crystal & space group & method & calculated direct band gap [eV] \\
\hline
thortveitite (O7Sc2Si2) & C2/m, No. 12 & GLLB-SC & 8.161 \\